According to DFT-r2SCAN, In3Sc7N2 [Cmmm] has a lowest E_f (antisite pair) of 3.07 eV.
According to r²SCAN+rVV10, Sn3Ti2O10 [Cmm2] has a ΔEf of -2.5 eV/atom.
At the DFT-HSE06 level, YAgS2 [R3m] shows a calculated bandgap energy of 2.7 eV.
At the r²SCAN, from the Fermi surface level, HfAl2 [Fd-3m] shows a mean intraband plasma frequency of 2.23 eV.
At the DFT-r2SCAN level, PtCu2Zn [P4/mmm] shows a total magnetic moment per atom of 0.0 μB/atom.
At the r²SCAN+rVV10 level, PdRhB [P2_1/m] shows a calculated bandgap energy of 0.0 eV.
At the DFT-r2SCAN level, Co6Fe5Ge [Immm] shows an elongation ratio of the Wulff shape of 1.04, an equilibrium crystal shape (ECS) flatness of 1.04, a mean surface energy of the equilibrium morphology of 2.48 J/m2, a formation energy of a 5 nm nanoparticle of 0.015 eV/atom and a Wulff crystal sphericity of 0.95.
According to r²SCAN+U, Ag2CaO4 [I4_1/a] has an elongation ratio of the Wulff shape of 1.12, an equilibrium crystal shape (ECS) flatness of 1, a mean surface energy of the equilibrium morphology of 1.26 J/m2, a formation energy of a 5 nm nanoparticle of -1.067 eV/atom, a Wulff crystal sphericity of 0.92 and a {001} Wulff area fraction of 7.7 %.
At the r²SCAN+U level, Ga4Mn3LaO12 [Im-3] shows a bulk modulus B of 212 GPa.
At the r²SCAN+rVV10 level, the TiPb9O11(001) surface [P4] shows a surface energy γ of 0.2 J/m2.
At the r²SCANh level, Cd4ZnO5 [R3m] shows a total magnetic moment per atom of 0.0 μB/atom.
According to DFT-r2SCAN, the Th3CaN4(0001) surface [P6_3/mmc] has a work function φ of 3.0 eV.
At the a fit to the RPA's screening (on r²SCAN's bands) level, CdK2Te2 [Ibam] shows a range-separation parameter μ of 1.10 Å⁻¹.
According to DFT-r2SCAN, Ga3Pd4Sm2 [C2/m] has a bulk modulus B of 95 GPa.
According to DFT-r2SCAN, the PdSrSi(11-24) surface [P6_3/mmc] has a work function φ of 3.3 eV.
According to G0W0 with the Wannier-Mott model (from r²SCAN), Zn3Se2S [Cc] (remark: with the binding by the Wannier-Mott model) has a calculated optical gap E_opt from G_0W_0 plus the Bethe-Salpeter equation of 2.81 eV and a lowest direct exciton energy (G0W0+BSE) of 2.81 eV.
According to DFT-r2SCAN, the PtCeSi(110) surface [I4_1md] has a surface energy γ of 1.2 J/m2.
According to DFT-r2SCAN, NaPd2H2 [I4/mmm] has a V/N of 14 Å3/atom.
According to r²SCAN+rVV10, Bi16Al31FeP16 [C2] has a calculated density of 4.85 g/cm3, an energy relative to the most stable decomposition products of 108 meV atom⁻¹ and a cohesive energy (E_coh) of 3.68 eV/atom.
At the r²SCAN+rVV10 level, K4Sn3Se8 [Ccce] shows a calculated density of 4.10 g/cm3, an energy relative to the most stable decomposition products of -1 meV atom⁻¹ and a cohesive energy (E_coh) of 3.32 eV/atom. As measured, K4Sn3Se8 (orthorhombic) has a density of 4.08 g/cm³ (X-ray density).
According to DFT-r2SCAN, Al4Ag8Pr [I4/mmm] has a V/N of 18 Å3/atom.
At the DFT-r2SCAN level, MoCa3O6 [R3] shows a ΔEf of -2.9 eV/atom.
At the DFT-r2SCAN level, a neutral Sb-site vacancy (VSb) in YSb3Te6 [R3m] shows a net magnetic moment of the vacancy supercell relative to the pristine supercell of 0.00 Bohr magnetons.
According to DFT-r2SCAN, Hf3GaN2 [P6_3/mmc] has a G-modulus of 130 GPa and a Young's modulus of 320 GPa.